DFT results

Sc2AuZnGe2 (scandium gold zinc germanide) in Pmm2
functional: PBEsol
density of states within about 0.2 eV of the Fermi energy: 0.444 states/eV per atom